Computed values

rutile CoF2 / r2SCAN+rVV10//rev-vdW-DF2 (remark: not checked against measurements; open d shells are described poorly without a U) / E_form -2.3 eV per atom [lab value: formation enthalpy = -692 kJ/mol (single crystal, 298 K)]
gaseous SnCl2(NMe2), name: dichloro(dimethylamido)tin / binary-encounter-Bethe (BEB) theory on Hartree-Fock orbitals with an ωB97M-V threshold (remark: not checked against measurements; its ionization threshold is unsure) / total cross section for ionization by electron impact at 70 eV 17.6 Å² / total cross section for ionization by electron impact at 100 eV 16.8 Å² / total cross section for ionization by electron impact at 200 eV 12.9 Å² / total cross section for ionization by electron impact at 500 eV 7.42 Å² / total cross section for ionization by electron impact at 1000 eV 4.45 Å²
the reaction SiH2CH3* → SiHCH3* + H* on Si-terminated TaSi2(10-12) / rev-vdW-DF2 (remark: further bonds break past the saddle) / length of the breaking Si-H bond in the transition state 2.09 Å / imaginary frequency of the transition state (magnitude, rigid slab) 348 1/cm / net QTAIM charge on the adsorbate in the transition state -0.59 e / zero-point energy contribution to the forward activation barrier -0.07 eV
gaseous MoH2F, name: fluorodihydridomolybdenum / B2GP-PLYP-D3(BJ)//ωB97X-D3(BJ) (remark: not checked against measurements) / vertical IE 9.10 eV / adiabatic ionisation energy to the rearranged cation 8.08 eV / EA_vert 0.62 eV / adiabatic electron affinity (EA_a) 1.39 eV / vertical detachment energy of the anion 2.06 eV
α-cristobalite SiO2(101) surface with 4.9 single silanols/nm², etch step (*O)2SiF2 + FNO(g) → (*O)SiF3 + *ONO (FNO breaking the Si-O back bond; once the site has reacted with 1 HF), 1.63 nm² cell / r2SCAN+rVV10 (remark: not checked against measurements) / adsorption energy of the pre-reaction complex (negative if exothermic) -0.52 eV / relative energy of the product (separated reactants = 0) -0.26 eV / reaction energy ΔE at the best site identified (product minus isolated reactants) -0.31 eV
polar Pca2₁ HfO2 containing Be on 3.12% of cation sites together with compensating O-site vacancies on 1.56% of O sites, stress-free, one quasi-random Hf31BeO63 cell, single domain, axis 1 the long one and 3 along the polarization as counted from fluorite / DFT-LDA (remark: not checked against measurements) / C11 397 GPa / C22 390 GPa / C33 372 GPa / C23 128 GPa / C13 129 GPa / C12 162 GPa
MoO(NH2)Cl4 adsorbed on the Mo/N-terminated (001) surface of β-Mo2N / optB88-vdW//rev-vdW-DF2 (remark: the same calculation in rev-vdW-DF2 missed its lab check; some starts fell apart, so it may be short-lived) / formation energy relative to Mo(s), HCl(g), NH3(g), H2O(g) and H2(g) -6.81 eV
initially bare RuAl(110), after adsorbing 1.0 Br per nm², 1.00 nm² cell / r2SCAN+rVV10 (remark: r2SCAN+rVV10's magnetism here may be an artefact) / total number of ruptured back bonds in the cell 0.0
IrO2⁻ formation by electron attachment to gas-phase IrO3 with loss of a neutral oxygen atom / CCSD(T)//ωB97X-D3(BJ) (remark: not checked against measurements; spin-contaminated) / minimum energy thermochemically required for the reaction at 0 K 0.57 eV
reaction TiBr4* → TiBr3* + Br* on Si-terminated C54-TiSi2(111) precovered with 8.8 Br per nm², 1.36 nm² cell / r2SCAN+rVV10//rev-vdW-DF2 (remark: the same calculation in rev-vdW-DF2 missed its lab check on clean surfaces' barriers; the layer has a lower arrangement that the search missed; the barrier may be too high, as the path starts above the reactants' lowest state; the surface itself rearranges; the layer rearranges into a higher form than its reference, and a lower one may exist; the search may have missed a lower arrangement of the layer; may include a further rebuilding of the surface; the layer is metastable; DFT didn't follow the whole path) / ETS − E(gas-phase reactant) 2.31 eV
single gas-phase pair of neutral Mg and La atoms, lowest electronic state found, head-on collision, by centre-of-mass energy / scalar-relativistic PBE0 (remark: not checked against measurements) / turning-point distance for a collision energy of 1000 eV 0.538 Å / turning-point distance for a collision energy of 3000 eV 0.3623 Å
transformation of H2SO4 + Ge(OH)3(OSiH3) into S(O)2(OH)(OGe(OH)3) + SiH3(OH) with H2O as the solvent, undissociated molecules at 1 mol/L in pure water, no explicit solvent / ωB97M-V/SMD//B3LYP-D4 (remark: checked against only a few measurements) / reaction Gibbs energy ΔrG at 25 °C 5.6 kJ mol⁻¹ / electronic reaction energy 1.0 kJ mol⁻¹
SiF3I* → SiF3* + I* on the Mo/Si-terminated (110) surface of tetragonal MoSi2 / rev-vdW-DF2 (remark: not checked against measurements) / ΔE of reaction with adsorbates at infinite separation -1.43 eV
non-crystalline Si3N4 with 4.3 surface NH2 and 4.3 surface NH per square nanometer, reaction [C5H9O2]* + Mo(CO)6 → [C5H9O2]Mo(CO)5* + CO at a full inhibitor layer of pivalic acid (bound by tBuCOOH + NH2* → C5H9O2* + NH3; 3.4 per nm²), less one molecule per cell,, 1.16 nm² cell / r2SCAN+rVV10 (remark: one patch of a glass that a learned potential made; the slab has a lower form) / d(Mo–O) of the reacting pair at the TS 2.69 Å / d(Mo–C) of the reacting pair at the TS 2.97 Å
monoclinic β-Ga2O3 (C2/m) with 5.56% of the O atoms replaced by Cl (3.2×10²¹ cm⁻³), periodic array of neutral dopants, site beside 3 Ga (1 of them tetrahedral), at the undoped r2SCAN lattice, no spin-orbit coupling / TASK on r2SCAN geometries (remark: not checked against measurements) / Fermi level position above the CBM 1.705 eV
Ga- and Ta-codoped o-HfO2 (Pca2₁), Ga at 12.5% and Ta at 12.5% of the cation sublattice, stress-free, one quasi-random Hf24Ga4Ta4O64 cell, single domain, axis 1 the long one and 3 along the polarization as counted from fluorite / GGA-PBEsol (remark: not checked against measurements; uncertain, as one strain is very soft; functionals disagree widely) / d33 piezoelectric coefficient -1.9 pm/V
gaseous NI2, name: nitrogen diiodide / ωB97M-V without VV10//ωB97X-D3(BJ) (remark: not checked against measurements) / α_iso (static, electronic) 12.2 Å3
gaseous Co(MeCp)(CO)2, name: dicarbonyl(methylcyclopentadienyl)cobalt / B2GP-PLYP-D3(BJ)//ωB97X-D3(BJ) (remark: the double hybrid and the other functionals disagree; an electronic state is unsure) / vertical IE 8.29 eV
(10-14) twin boundary in corundum Al2O3 / r2SCAN meta-GGA (remark: not checked against measurements) / GB energy 1.953 J/m^2 / excess volume per unit area 0.11 Å
Si(110) with top-site H termination (one H per top Si atom) and 2.4 Cl per nm² substituted for H, 1.25 nm² cell / r2SCAN+rVV10 / mean net atomic charge (Bader) before modification, surface Si that gains 1 added Cl neighbours 0.67 e / mean atoms-in-molecules (AIM) Bader charge after the modification for surface Si having 1 added Cl in its coordination shell 0.54 e / average backbond length to Si before the modification for surface Si bound to 1 of the added Cl (intact backbonds only) 2.346 Å / final mean length of surviving Si–Si back bonds at surface Si coordinated by 1 added Cl 2.346 Å
gas-phase ion-pair formation e⁻ + GeMe2F → GeMe2⁺ + F⁻ + e⁻ / CCSD(T)//ωB97X-D3(BJ) (remark: not checked against measurements) / minimum energy thermochemically required for the reaction at 0 K 8.96 eV
Hf1 O4 Zr1 in Pc, No. 7, Si_Hf, polar orthorhombic phase, Hf and Zr in alternate (001) planes, charge 0, atom: O with 1 Si at 1.62 Å, 1 Hf at 2.28 Å and 1 Zr at 2.30 Å, 1.6 Å from the defect / r2SCAN ΔSCF (remark: such values missed their lab check) / ΔEB(O 1s) relative to the same site in the perfect lattice 1.19 eV / O 1s core-level binding energy shift relative to the average over O sites in the perfect crystal 0.97 eV / initial-state contribution to the O 1s core-level shift relative to the same site in the perfect crystal 0.71 eV / final-state contribution to the O 1s core-level shift relative to the same site in the perfect crystal 0.48 eV
single gas-phase pair of neutral Ga and Br atoms, lowest electronic state found, relative to the separate atoms / scalar-relativistic ωB97M-V (remark: not checked against measurements) / V(r = 2 Å) -3.233 eV
Al2 Cu1 in I4/mcm, No. 140, Cu lattice sites left vacant at random, 2.9 per 100 lattice sites, or 9% of the Cu sites, atoms at rest, averaged over directions / PBEsol + Kubo-Greenwood (remark: not checked against measurements; over 15% unsure, as the sampled cells differ; the extrapolation to zero broadening is over 20% unsure) / ρ0 5.3 μΩ cm / specific residual resistivity of the defects ρ0/c 1.9 μΩ cm per % of sites
polar Pca2₁ HfO2 containing Ca on 3.12% of cation sites together with compensating O-site vacancies on 1.56% of O sites, (111) film at 0% biaxial strain, one quasi-random Hf31CaO63 cell, single domain, axis 1 the long one and 3 along the polarization as counted from fluorite / GGA-PBEsol (remark: not checked against measurements) / out-of-plane d33,f of a substrate-clamped film -1.83 pm/V
the reaction MoI* → Mo* + I* on Mo(110) precovered with 8.0 O per nm², 1.12 nm² cell / rev-vdW-DF2 (remark: this method missed its lab check on clean surfaces' barriers; the barrier may be too high, as the path starts above the reactants' lowest state; the layer rearranges into a higher form than its reference, and a lower one may exist) / transition-state destabilization relative to the clean surface, both energies referenced to the gas (positive = less stable) 1.71 eV
cubic ZnSe, Ta_Zn / r2SCAN meta-GGA / Q_Bader(Ta), q = +3 1.92 e / Q_Bader(Ta), q = +2 1.74 e / Q_Bader(Ta), q = +1 1.51 e
non-crystalline In–Ga–Zn oxide with [In]:[Ga]:[Zn] = 2:1:1, O atom (bonded to 2 In, 1 Ga and 1 Zn; 3.84 Å from the defect) at an O vacancy (charge +2; the missing O was bonded to 4 In; nearest metals In at 2.1 Å, In at 2.5 Å, In at 2.6 Å, In at 2.7 Å and Zn at 3.6 Å) / r2SCAN meta-GGA (remark: not checked against measurements; a learned potential made the glass; without the cell's charged background, about 0.2 eV higher per unit of positive charge; with the core hole its sign may differ) / ΔEB(O 1s, initial state) with respect to the pristine-film O average 0.46 eV / initial-state contribution to the O 1s binding energy shift, referenced to the same atom with no defect present 0.23 eV
NbBr5 + SiH2 → Nb(SiH2Br)Br4 (insertion, gas phase) / r2SCAN-D4//ωB97X-D3(BJ) (remark: the same calculation in ωB97M-V missed its lab check on transition metals' reaction enthalpies; the bond is only partly broken in the product) / 298 K reaction enthalpy -237.0 kJ mol⁻¹
bare Ru(0001), reaction [C5H9O2]* + Hf(NMe2)4 → NMe2* + [C5H9O2]Hf(NMe2)3* (Hf(NMe2)4 = tetrakis(dimethylamido)hafnium) at a full inhibitor layer of pivalic acid (bound by tBuCOOH → C5H9O2* + ½ H2; 3.8 per nm²), 1.57 nm² cell, gas at 10 Pa / transition-state theory on optB88-vdW//r2SCAN+rVV10 (remark: not checked against measurements; with estimated vibrations) / log10 of the surface reaction rate constant relative to the adsorbed state, k in s⁻¹, T = 250 °C -14.1
single gas-phase pair of neutral Te and Pb atoms, lowest electronic state found, head-on collision, by centre-of-mass energy / scalar-relativistic PBE0 (remark: not checked against measurements) / turning-point distance for a collision energy of 300 eV 1.049 Å / turning-point distance for a collision energy of 1000 eV 0.786 Å / turning-point distance for a collision energy of 3000 eV 0.576 Å
the aqueous cleavage of the Si-O bond of SiF3-OGe(OH)3 (a cluster model of SiGe's oxide) by H3PO4, 3 further explicit waters, etchant at 1 mol/L, associative path / ωB97M-V/SMD//B3LYP-D4 (remark: this method missed its lab check) / gas-phase electronic energy component of the Gibbs free energy of activation at 25 °C -102.3 kJ mol⁻¹ / contribution of implicit solvation to the free energy of activation at 25 °C 61.7 kJ mol⁻¹ / zero-point correction to the Gibbs free energy barrier at 25 °C 10.5 kJ mol⁻¹ / thermal enthalpy component of the free energy barrier at 25 °C -7.1 kJ mol⁻¹ / −TΔ‡S (25 °C) 74.0 kJ mol⁻¹